Calculated properties

At the r2SCAN level, orthorhombic Ge2Pt3Sc2 (Pbam) shows a NN Pt–Ge separation of 2.47 Å and a NN Sc–Ge separation of 2.85 Å.

At the r2SCAN+SOC level, monoclinic C8H3NOS2 (P21/c) shows an energy separation of the spin-split valence bands of 0.00 meV, an α (VB spin splitting) of 0.00 eV Å, a SOC-induced conduction-band spin splitting of 0.00 meV and a k-linear conduction-band spin-splitting coefficient of 0.00 eV Å.

According to r2SCAN, AgAu3Zn8 (Fmmm) has an absorption cross section per unit volume of a small sphere in water from 400 to 700 nm of 18 μm²/μm³ and an absorption cross section per unit volume of a small sphere in water from 700 to 1350 nm of 2.2 μm²/μm³.

According to r2SCAN, orthorhombic CmRhIr (Imma) has a Cm 6d electron count per atom (filled states) of 2.2, a mean energy of the occupied curium 6d states measured from E_F of -2.97 eV, a Cm 5f electron count per atom (filled states) of 7.1, a mean energy of the occupied curium 5f states measured from E_F of -3.21 eV, a number of electrons in occupied 4d states per Rh atom of 8.2 and a centre of gravity of the occupied Rh 4d states with respect to the Fermi energy of -2.59 eV.